Al₃BP₃As (space group Pmm2) (+1% biaxial strain parallel to (001)) was studied in ωB97X, where its calculated smallest valence-to-conduction band gap at the same k-point equals 6.099 eV.